NaTl5Ag4S10 (I-4) was studied in r2SCAN+rVV10, where its volume per atom equals 26 A^3/atom. Within DFT-r2SCAN, As₂CsIr₄Mn₆ (I4/mmm, No. 139) is found to have an E_form of -0.5 eV/atom. Ca₃Li₄N₆Si₂ (C2/m, No. 12) was studied in DFT-HSE06, where its calculated band gap E_g equals 3.8 eV. CMgN₂ (I4̄2d, No. 122) was studied in r2SCAN+rVV10, where its crystal density equals 3.52 g/cm3, its ΔE vs. competing phases equals 538 meV/atom and its cohesive energy (E_coh) equals 5.03 eV/atom. Within DFT-r2SCAN, HfO₆Sn₂ (Pmmm, No. 47) is found to have a bulk modulus K of 213 GPa. Mg9Sb2PN3 (P4/mmm) was studied in DFT-r2SCAN, where its total magnetic moment per atom equals 0.0 μB/atom. Within DFT-r2SCAN, PdSi₉ (R3̄m, No. 166) is found to have a bulk modulus K of 101 GPa. A (101̄2)-oriented surface of N₅Ta₄Ti (P6₃/mmc, No. 194) was studied in DFT-r2SCAN, where its E_surf equals 2.8 J/m^2. Within r2SCAN+rVV10, Al₆C₉Sn₂Zr₆ (P3̄m1, No. 164) is found to have an E_form of -0.6 eV/atom. A (101̄1)-oriented surface of AlLa₃MnS₇ (P6₃, No. 173) was studied in DFT-r2SCAN, where its E_surf equals 0.8 J/m^2. As₂K₃S₂₂Sm₅Sr₁₆ (C2/m, No. 12) was studied in r2SCAN+rVV10, where its volume per atom equals 27 A^3/atom. moncheite (PtTe₂) was studied in r2SCAN+rVV10, where its shear modulus equals 35 GPa and its modulus of elasticity equals 87 GPa.